DFT results

According to PBE, Sn₂CdMnN₂P₂ (space group P3m1, no. 156) (1:1 superlattice) has a net spin moment of 0.25 μB per atom.